reaction Hf(CH3O)(MeCp)2(CH3)* → Hf(CH3O)(MeCp)2* + CH3* on Si-terminated HfSi(210) (axes b < c < a) | rev-vdW-DF2 | stretched Hf-C bond length in the TS geometry (bond breaking) 2.87 Å | ν‡ (magnitude of the imaginary frequency, fixed slab) 156 1/cm | q_ads(TS), net Bader charge -0.22 e | E_ZPE(TS) − E_ZPE(IS) -0.04 eV